Calculated properties

- BiSb (Pnma): r2SCAN+D4 crystal density 8.29 g cm⁻³, energy above the convex hull of competing phases 35 meV atom⁻¹, D(EF) 0.03 per eV per atom; vs measured: BiSb (R-3m): density 8.392 g/cm³ (284.15 K, specific gravity of Bi-Sb alloy)
- vacancy-ordered double perovskite Cs2TeBr6 (Fm-3m): r²SCAN crystal density 4.27 g cm⁻³, energy above the convex hull of competing phases -113 meV atom⁻¹, atomization energy per atom 2.54 eV/atom
- Ca4MnO5 (C2/m): r2SCAN+U crystal density 3.72 g cm⁻³, energy above the convex hull of competing phases 17 meV atom⁻¹
- Li3Nb4O8 (P2/m): r²SCAN crystal density 5.58 g cm⁻³, energy above the convex hull of competing phases 46 meV atom⁻¹, atomization energy per atom 6.14 eV/atom, D(EF) 0.12 per eV per atom
- CsC2N3 (P1): r2SCAN+rVV10 crystal density 3.49 g cm⁻³, atomization energy per atom 5.38 eV/atom
- Li2PtF6 (P-31m): r2SCAN+rVV10 crystal density 5.28 g cm⁻³, energy above the convex hull of competing phases 65 meV atom⁻¹, atomization energy per atom 3.94 eV/atom; vs measured: Li2PtF6 (Na2SnF6 type, P21/c): density 5.41 g/cm³ (X-ray)
- Ra4Ba2Au3As3 (P-3m1): r2SCAN+rVV10 crystal density 7.12 g cm⁻³, energy above the convex hull of competing phases 87 meV atom⁻¹, atomization energy per atom 3.63 eV/atom
- Ta5B12 (R-3m), NSP calculation: r²SCAN crystal density 10.78 g cm⁻³, atomization energy per atom 7.42 eV/atom, D(EF) 0.121 per eV per atom
- Cs8Co2S5I3 (Cm): r2SCAN+rVV10 crystal density 3.86 g cm⁻³, energy above the convex hull of competing phases 83 meV atom⁻¹, atomization energy per atom 3.24 eV/atom
- K2TiS3 (C2/c): r2SCAN+rVV10 crystal density 2.37 g cm⁻³, atomization energy per atom 4.27 eV/atom
- CsTcH8 (C2/m): r²SCAN crystal density 2.60 g cm⁻³, atomization energy per atom 2.68 eV/atom
- BeGeN2 (Pca21): r²SCAN crystal density 4.95 g cm⁻³, atomization energy per atom 5.08 eV/atom
- ThCo3B2 (P6/mmm): r²SCAN crystal density 10.54 g cm⁻³, energy above the convex hull of competing phases 37 meV atom⁻¹, atomization energy per atom 5.78 eV/atom, D(EF) 0.32 per eV per atom
- P (P63/mmc): optB86b-vdW crystal density 3.45 g cm⁻³, energy above the convex hull of competing phases 144 meV atom⁻¹, D(EF) 0.34 per eV per atom; vs measured: P (molecular P4): density 1.82 g/cm³
- YSnAsP (P4/nmm): r²SCAN crystal density 5.40 g cm⁻³, energy above the convex hull of competing phases 90 meV atom⁻¹, atomization energy per atom 4.29 eV/atom, D(EF) 0.15 per eV per atom
- Cs2PdSe4 (Ibam): r2SCAN+rVV10 crystal density 4.77 g cm⁻³, atomization energy per atom 3.20 eV/atom
- NbNi5Te2 (I4/mmm): r2SCAN+rVV10 crystal density 7.99 g cm⁻³, energy above the convex hull of competing phases 99 meV atom⁻¹, atomization energy per atom 4.70 eV/atom, D(EF) 0.64 per eV per atom
- PuMnH8 (P-4n2): r²SCAN crystal density 7.21 g cm⁻³, atomization energy per atom 2.69 eV/atom
- Cs2U3Ge2O13 (R-3m): r2SCAN+U crystal density 6.12 g cm⁻³
- double perovskite La2MgHfO6: r²SCAN crystal density 7.28 g cm⁻³, energy above the convex hull of competing phases -3 meV atom⁻¹, atomization energy per atom 6.93 eV/atom
- soda niter (NaNO3): PBE crystal density 2.14 g cm⁻³, energy above the convex hull of competing phases -244 meV atom⁻¹, atomization energy per atom 4.10 eV/atom; vs measured: density 2.27 g/cm³ (293 K), cohesive energy 1795.4 kJ/mol (enthalpy of atomisation at 298 K)
- GdW2O7(OH) (Pc): r2SCAN+U crystal density 7.12 g cm⁻³, energy above the convex hull of competing phases 11 meV atom⁻¹
- KTlTe2 (I4/mcm): PBE crystal density 5.62 g cm⁻³, energy above the convex hull of competing phases 46 meV atom⁻¹, atomization energy per atom 2.45 eV/atom
- KAuTe (P63/mmc): r²SCAN crystal density 6.43 g cm⁻³, energy above the convex hull of competing phases -53 meV atom⁻¹, D(EF) 0.02 per eV per atom
- LiYScIr (P4/nmm): r²SCAN crystal density 7.24 g cm⁻³, atomization energy per atom 4.84 eV/atom, D(EF) 0.54 per eV per atom
- CaMnTc2O6 (Pmc21): r2SCAN+U crystal density 5.75 g cm⁻³, energy above the convex hull of competing phases 12 meV atom⁻¹
- Mn2SiO4 (Pmn21): r²SCAN crystal density 3.50 g cm⁻³, atomization energy per atom 5.61 eV/atom; vs measured: Mn2SiO4 (Pnma): density 4.1 g/cm³ (293 K)
- Mo2BP (P63/mmc): r²SCAN crystal density 7.55 g cm⁻³, energy above the convex hull of competing phases 186 meV atom⁻¹, atomization energy per atom 5.64 eV/atom, D(EF) 0.55 per eV per atom
- (NS2Cl4)2(SO4) (P1): r2SCAN+D4 crystal density 2.14 g cm⁻³, energy above the convex hull of competing phases 244 meV atom⁻¹
- Mg3Ir(CN)3 (P63/m): LDA crystal density 4.57 g cm⁻³
- CsCuWS4 (I-4): r2SCAN+rVV10 crystal density 4.61 g cm⁻³, energy above the convex hull of competing phases -16 meV atom⁻¹, atomization energy per atom 4.55 eV/atom
- Sb2OS2 (P21/c): r2SCAN+D4 crystal density 4.85 g cm⁻³, energy above the convex hull of competing phases 118 meV atom⁻¹; vs measured: Sb2OS2 (kermesite, P-1): density 4.6 g/cm³ (specific gravity of natural mineral)